DFT-r2SCAN predicts that Nb2O5 in C2 (remark: has imaginary modes; without LO-TO splitting) has an ω_max(Γ) of 759 1/cm. Experimentally, Nb2O5 (H, P2/m) has a highest zone-centre phonon of 995 cm⁻¹ (298 K). DFT-r2SCAN predicts that orthorhombic B2Cs2LiNdO6 in Pbcm, #57 (remark: without LO-TO splitting) has an ω_max(Γ) of 1351 1/cm. DFT-r2SCAN predicts that cubic SrSiO3 (strontium metasilicate) in Pm-3m, #221 (remark: without LO-TO splitting) has an ω_max(Γ) of 635 1/cm. DFT-r2SCAN gives PdF3 in P321 (remark: without LO-TO splitting) an ω_max(Γ) of 548 1/cm. r²SCAN+rVV10 predicts that monoclinic Br4NbORb in C2, #5 (remark: without LO-TO splitting) has an ω_max(Γ) of 735 1/cm. DFT-r2SCAN predicts that hexagonal CoEuOS in P6_3mc, #186 (remark: without LO-TO splitting) has an ω_max(Γ) of 525 1/cm. r²SCAN+rVV10 gives trigonal Gd2GeI2 in P-3m1, #164 (remark: without LO-TO splitting) an ω_max(Γ) of 196 1/cm. DFT-r2SCAN gives monoclinic O8Ta2Zn3 in C2/c, #15 (remark: without LO-TO splitting) an ω_max(Γ) of 823 1/cm. DFT-r2SCAN gives Gd2HfO5 in Pnma (remark: without LO-TO splitting) an ω_max(Γ) of 747 1/cm. r²SCAN+rVV10 predicts that Al2Te5 in I4/m (remark: without LO-TO splitting) has an ω_max(Γ) of 349 1/cm. DFT-r2SCAN gives Sr3IrO6 in R-3 (remark: without LO-TO splitting) an ω_max(Γ) of 703 1/cm. DFT-r2SCAN gives rhombohedral Ag2Nb4O11 in R3c, #161 (remark: without LO-TO splitting) an ω_max(Γ) of 869 1/cm.